Calculated properties

Compound & Symmetry & System & Method & Remark & Result \\
\hline
Al$_2$O$_3$ (amorphous, clean surface) & - & etch step (*Br)(*O)(*OH)2AlBr2 → the surface without it + AlBr3(g) (AlBr3 leaving; once the site has reacted with 3 HBr), at the Al that starts bonded to O at 1.86, O at 1.92, O at 1.96, Br at 2.42, Br at 2.60 and Br at 2.65 Å, whose 1.92 Å bond breaks, whose 1.86 Å bond breaks, whose 1.96 Å bond breaks, 1.11 nm² cell & HSE06-D3(BJ)//r2SCAN+rVV10 & not checked against measurements; one patch of a glass that a learned potential made; the products lie above the transition state; the saddle covers only part of the step; the saddle may be that of another motion & reaction barrier 1.10 eV; largest forward energy span between any two states of the reaction profile, including desorption 2.94 eV \\
a single Si adatom on Al(110) & - & - & GGA-PBEsol & the same calculation in r2SCAN+rVV10 missed its lab check on barriers & adatom migration barrier for hopping in the most favorable direction 0.759 eV; E$_d$ (hopping, second easiest direction) 0.987 eV; exchange-mechanism migration barrier of the adatom at the surface 0.833 eV \\
aqueous cleavage of the Si-O bond of Si(OH)2F-OH by F⁻ with NH4⁺ & - & 3 further explicit waters, etchant at 1 mol/L, its parts already together, associative path & LC-ωPBE-D3(BJ)/SMD//B3LYP-D4 & this method missed its lab check & activation free energy at 25 °C (largest rise from the reactants or any earlier minimum) 56.3 kJ/mol; log10 of the reaction rate per bond in 1/s from the Eyring equation at 25 °C with the preassociated etchant complex at 1 M 2.9 \\
amorphous In-Ga oxide (In:Ga = 1:5) & - & O atom (neighbours Ga at 1.82 Å (which has 4 O), Ga at 1.88 Å (4 O), Ga at 2.04 Å (4 O); 2.3 Å from the defect) at an O vacancy (charge 0; the missing O was bonded to 3 Ga; nearest metals Ga at 1.5 Å, Ga at 1.6 Å, Ga at 2.2 Å, Ga at 3.5 Å and Ga at 3.9 Å) & r2SCAN with a full core hole & such values missed their lab check; a learned potential made the glass & O K-edge onset energy relative to that of the same atom in the defect-free cell -0.32 eV; centre-of-gravity shift of the O K-edge absorption spectrum with respect to the same atom in the defect-free cell -0.35 eV \\
the reaction RuOF4* → RuOF3* + F* on Ru(0001) precovered with 15.7 Zn per nm² & - & 1.02 nm² cell & r2SCAN+rVV10//rev-vdW-DF2 & the same calculation in rev-vdW-DF2 missed its lab check on clean surfaces' barriers; an adsorbed state may be short-lived; the barrier may be far too high, as the path may not begin at the reactant's lowest pose & E$_{TS}$ − E$_{IS}$, with the adsorbed reactant as initial state 0.23 eV \\
Ge(100)-p(2×2) + 7.8 Cl/nm², adsorbed on the bare buckled-dimer surface & - & reaction 1/2 Cl2(g) → Cl(surface), 1.28 nm² cell & RPBE//r2SCAN+rVV10 & r2SCAN+rVV10 missed its lab check on metals; a rebuilt layer, which a real surface needn't reach & integral reaction energy at this coverage, averaged from zero coverage -1.50 eV; average ΔE of reaction over the coverage range from 6.2 per nm² to the present coverage -0.56 eV \\
Al3Nb & I4/mmm & interstitial H next to a vacancy of Nb, D022 structure & RPBE & not checked against measurements & ΔE$_f$ relative to the most stable H site (Al-rich limit set by E$_f$ = 0 for a native defect) 0.00 eV; ΔE$_f$ relative to the most stable H site (Nb-rich limit set by E$_f$ = 0 for a native defect) 2.57 eV; formation energy relative to the most stable H site, at the midpoint of the chemical potential range 1.14 eV \\
Al$_3$Ir & P6$_3$/mmc & freestanding 0.79-nm-diameter nanowire oriented along the [10$\bar{1}$0] direction, 24 atoms per repeat, as Al18Ir6, 300 K, current along the wire & r²SCAN & not checked against measurements & ballistic conductance G with a rigid -0.2 eV shift of the Fermi level 4.32 G₀; ballistic conductance G with a rigid -0.1 eV shift of the Fermi level 4.19 G₀; ballistic conductance G with a rigid +0.1 eV shift of the Fermi level 2.64 G₀; ballistic conductance G with a rigid +0.2 eV shift of the Fermi level 2.11 G₀ \\
a 5-atom Mn cluster on Ta(110) & - & lowest form found, unreacted with the surface & GGA-PBEsol & the same calculation in r2SCAN+rVV10 missed its lab check; its magnetic state differs between methods & cluster binding energy per atom vs. separated adatoms on the surface (positive = bound) 0.24 eV; E$_{detach}$ (one atom to an isolated adatom) 0.43 eV; E$_b$ = (E$_{slab}$ + n E$_{atom}$ − E$_{cluster}$/slab)/n 4.05 eV; dissociation energy into adsorbed 3-atom and 2-atom clusters 0.50 eV \\
gas-phase formation of AlF$_3$ and CH$_4$ from Al(CH$_3$)F$_2$ and HF by protonolysis & - & - & ωB97X-D3(BJ) & - & entropy of the singlet transition state relative to the separated reactants at 298 K and 1 bar -144.4 J/(mol K); zero-point energy correction to the activation enthalpy from separated reactants (singlet pathway) 1.9 kJ/mol \\
initially unpassivated 4H-SiC(11$\bar{2}$0) with 7.5 nm⁻² adsorbed Cl & - & 1.07 nm² cell & r2SCAN+rVV10 & - & broken backbonds per supercell 0 \\
ZrO$_2$ (monoclinic, P21/c) & - & clamped to the polar phase's (011) plane at -2% biaxial strain, in its own lowest orientation & LDA & not checked against measurements & energy above the polar Pca2_1 film -27.0 meV per formula unit \\
gas-phase formation of Ti(OH)$_3$Cl and HCl from Ti(OH)$_2$Cl$_2$ and H$_2$O by protonolysis & - & - & transition-state theory with Eckart tunneling on PBE0-D3(BJ)//ωB97X-D3(BJ) & the same calculation in ωB97M-V missed its lab check on rates & log10 of the high-pressure-limit rate constant (cm³ molecule⁻¹ s⁻¹) at 100 °C -17.0; log10 of the high-pressure-limit rate constant (cm³ molecule⁻¹ s⁻¹) at 200 °C -16.2; log10 of the high-pressure-limit rate constant (cm³ molecule⁻¹ s⁻¹) at 300 °C -15.7; log10 of the high-pressure-limit rate constant (cm³ molecule⁻¹ s⁻¹) at 400 °C -15.3 \\
chlorine-doped ZnSe (F-43m) with a dopant concentration of 6.9×10²⁰ atoms/cm³ (3.12% of the selenium replaced) & - & periodic array of neutral dopants, at the undoped r2SCAN lattice, no spin-orbit coupling & r²SCAN & the same calculation in HSE06 missed its lab check & absorption-edge blueshift of the pristine host in the rigid-band approximation (RBA) at equivalent electron doping 1.286 eV; electron optical mass (pristine host, rigid-band model, same carrier concentration) 0.390 mₑ; unscreened plasma energy of the undoped host in the rigid-band approximation at the same electron concentration 1.56 eV \\
otherwise clean GaP(110) & - & reaction H2(g) + Cl* → H* + HCl(g) (exchange with a surface group; the molecule's H atom bonds to the surface group's Cl atom, and the rest of the molecule stays on the surface) at a surface Ga atom, a neighbouring P bears H, 1.25 nm² cell & r2SCAN+rVV10 & includes a rearrangement of the surface; that state lies past the path's highest saddle & zero-point correction to the adsorption energy of the unreacted molecule 0.07 eV \\
the reaction Sc(cyclo[CCHCHCHCH])* → Sc* + cyclo[CCHCHCHCH]* on Sc/Si-terminated ScSi(010) (axes c < a < b) & - & - & harmonic transition-state theory on optB88-vdW//rev-vdW-DF2 & the same calculation in rev-vdW-DF2 missed its lab check on barriers; the saddle has no imaginary mode on a rigid slab; DFT didn't follow the whole path & log10 of the forward rate constant in s⁻¹ at 200 °C -5.1; log10 of the forward rate constant in s⁻¹ at 300 °C -2.0; log10 of the forward rate constant in s⁻¹ at 400 °C 0.2; lg(k$_{rev}$/s⁻¹) at 300 °C, site-normalised, unit coverages 9.6 \\
the reaction RhCp(CO)2* → RhCp(CO)* + CO* on Rh(100) & - & - & r2SCAN+rVV10//rev-vdW-DF2 & this method puts whole depositions too far uphill; an adsorbate's ring lies on the surface, and has nearly left its metal; a ligand is bound by another atom than usual & ΔE of reaction with adsorbates at infinite separation -0.48 eV \\
a-InGaO (In:Ga = 2:1) & - & O atom (bonded to 3 In and 1 Ga; 2.84 Å from the defect) at an O vacancy holding one H (charge -1; as H on metal; the missing O was bonded to 2 In and 1 Ga; nearest metals Ga at 1.9 Å, In at 2.1 Å, In at 2.3 Å, In at 3.2 Å and Ga at 3.3 Å) & HSE06 on r2SCAN geometries & such values missed their lab check; a learned potential made the glass; metals trap two of the electrons, and in HSE06 such forms are almost never as stable as charge +1 & ¹⁷O quadrupole coupling C_Q (eQV_zz/h) -1.12 MHz \\
wurtzite AlN & P6$_3$mc & N interstitial, net spin 1 μB at charge -2 and 0 μB at charge -3 & HSE & one charge is never the lowest (negative U) & (3-/2-) charge transition level above the VBM 4.18 eV; (3-/2-) charge transition level below the CBM 1.41 eV \\
the aqueous cleavage of the Nb-N bond of NbO(OH)2-NHNbO(OH)2 (a cluster model of the oxidised surface of a nitride of Nb) by acid hydrolysis with H3O⁺ & - & 3 further explicit waters, etchant at 1 mol/L, hydrolysis & ωB97M-V/SMD//B3LYP-D4 & this method missed its lab check; includes the metal's uptake of water; the metal may hold too few waters; forms with a further bridge, which can be much lower, were left out & electronic energy of the pre-reaction complex with respect to the separated reactants -170.2 kJ/mol; classical barrier height for Nb–N bond rupture relative to separated reactants -130.4 kJ/mol; electronic energy of the exit-channel complex relative to the separated-reactant asymptote -210.5 kJ/mol \\
BN & F-43m & Mg on B's site next to a vacancy of N, in its lowest form at each charge & r²SCAN & not checked against measurements & minimum eigenvalue of the elastic dipole tensor P(q = +1), electron chemical potential at the VBM (positive for a defect that expands the host) 11.2 eV; intermediate principal double-force moment of the defect (elastic dipole, positive = expansive), charge +1, Fermi level at the top of the valence band 22.6 eV; P$_{max}$(q = +1, E$_F$ = E$_{VBM}$), largest eigenvalue of the elastic dipole tensor (positive = expansion) 22.6 eV \\
Ni$_2$Al$_3$ & P$\bar{3}$m1 & I interstitial migration, at rest I takes a site of Al and pushes that atom out, in the slowest direction, within the (001) plane & PBEsol + harmonic transition-state theory on rescaled r2SCAN geometries and vibrations & not checked against measurements; the lowest interstitial has a host atom off its site, which may take a high barrier to reach; in the undisturbed crystal it would dissolve less, bind to vacancies much more strongly and perhaps move faster; one saddle of the network is mostly a move of host atoms, with an assumed prefactor; most of the impurity would be trapped at vacancies, so a measured diffusivity would be lower; reaching this path from the most stable site may cost more & log₁₀ D (D in m²/s) at 100 °C -23.7; log₁₀ D (D in m²/s) at 400 °C -16.3; log₁₀ D (D in m²/s) at 800 °C -12.9; effective activation energy of diffusivity, −k$_B$ d(ln D)/d(1/T), at 400 °C 1.21 eV; log10 of the diffusion pre-exponential factor D$_0$ (m²/s) at 400 °C -7.2 \\
a-GaZnO (Ga:Zn = 1:1) & - & O atom (bonded to 1 Ga and 2 Zn at 1.81 to 1.95 Å), defect-free, quenched sample 4 & r²SCAN & such values missed their lab check; a learned potential made the glass & ¹⁷O quadrupole coupling C_Q (eQV_zz/h) 4.87 MHz; EFG tensor asymmetry 0.42 \\
a-InZnO (In:Zn = 1:5) & - & O atom (bonded to 4 Zn at 1.95 to 2.09 Å), defect-free, quenched sample 4 & r²SCAN & such values missed their lab check; a learned potential made the glass & ¹⁷O quadrupole coupling C_Q (eQV_zz/h) -3.48 MHz; EFG tensor asymmetry 0.58 \\
monoclinic HfO$_2$ & P2$_1$/c & Y on the Hf site adjacent to Y on the Hf site, charge -1, spin 1/2, about C1 symmetry, nucleus: O with 2 Hf at 2.00 to 2.09 Å and 1 Y at 2.17 Å, 2.82 Å from the atom with the most spin & PBEsol on HSE06 geometries & a lower, rearranged state exists & ¹⁷O A$_{iso}$ -4.37 MHz; ¹⁷O anisotropic hfi parameter (A∥ − a)/2 -7.83 MHz; C$_Q$(¹⁷O) 1.53 MHz; net spin within the atom's Voronoi cell 0.050 electrons \\
zinc-blende InP & F$\bar{4}$3m & Se on the P site adjacent to Cd on the In site, in its lowest form at each charge & r²SCAN & - & lowest principal value of the force dipole tensor at defect charge q = 0 (positive when it dilates the crystal) 2.3 eV; intermediate principal elastic dipole component, charge 0 (sign convention: positive = expansive) 2.9 eV; largest principal value of the elastic dipole tensor in charge state 0 (positive for lattice expansion) 2.9 eV \\
a-InGaZnO (In:Ga:Zn = 3:2:1) & - & O atom (bonded to 3 In and 1 Ga; 2.76 Å from the defect) at an O vacancy holding two H (charge 0; as two H on metals; the missing O was bonded to 1 In, 1 Ga and 1 Zn; nearest metals Ga at 1.8 Å, Zn at 1.9 Å, In at 2.2 Å, Ga at 3.2 Å and Ga at 3.5 Å) & r²SCAN & such values missed their lab check; a learned potential made the glass & ¹⁷O quadrupole coupling C_Q (eQV_zz/h) 2.01 MHz; EFG tensor asymmetry 0.73 \\
a-InGaZnO (In:Ga:Zn = 3:1:1) & - & O atom (bonded to 1 In and 3 Ga; 2.90 Å from the defect) at interstitial H (charge +1; as a hydroxyl; nearest metals Ga at 2.4 Å, In at 2.6 Å, Ga at 2.6 Å, In at 2.9 Å and In at 2.9 Å) & r²SCAN & such values missed their lab check; a learned potential made the glass & ¹⁷O quadrupole coupling C_Q (eQV_zz/h) 2.90 MHz; EFG tensor asymmetry 0.31 \\
wurtzite ZnO & P63mc & Rh on Zn's site, charge 0, spin 3/2, about C3v symmetry, nucleus: Zn with 4 O at 1.96 to 1.98 Å, 3.27 Å from the atom with the most spin, mean of 6 alike & PBEsol on HSE06 geometries & - & ⁶⁷Zn quadrupolar coupling constant C$_Q$ -2.70 MHz; net spin within the atom's Voronoi cell 0.010 electrons \\
cation–anion codoped Pca2₁ Hf$_{0.5}$Zr$_{0.5}$O$_2$ (Al on 6.25% of cation sites, F on 3.12% of anion sites) & - & stress-free, one quasi-random Hf15Zr15Al2O62F2 cell, uniform polarization reversal with the polar and spacer layers swapping roles & r2SCAN+rVV10 & this method missed its lab check; another path to the same state is lower; real films switch at far lower fields & E$_c$ (intrinsic, max. path slope, forward) 12.7 MV/cm; intrinsic coercive field from the maximum slope of the switching path, backward 9.2 MV/cm \\
elementary step MoO$_2$Br$_2$* → MoO$_2$Br* + Br* on the Si termination of tetragonal MoSi$_2$(112) at 12.1 nm⁻² O precoverage & - & 1.24 nm² cell & harmonic transition-state theory on r2SCAN+rVV10//rev-vdW-DF2 & the same calculation in rev-vdW-DF2 missed its lab check on clean surfaces' barriers; the surface itself rearranges; the layer rearranges into a higher form than its reference, and a lower one may exist; the layer has a lower arrangement that the search missed; may include a further rebuilding of the surface & lg(k$_{rev}$/s⁻¹) at 300 °C, site-normalised, unit coverages -7.5 \\
cuprite (Cu$_2$O) & - & C on the Cu site, with the pure elements as reservoirs & HSE & not checked against measurements & defect formation energy E^f for a mid-gap Fermi level 3.25 eV; thermodynamically stable charge state at E$_F$ = E$_{VBM}$ + E$_g$/2 -1 e; defect formation energy at the valence band maximum (q = +2) 3.54 eV; defect formation energy at the valence band maximum (q = +1) 3.73 eV; defect formation energy at the valence band maximum (q = -1) 4.26 eV \\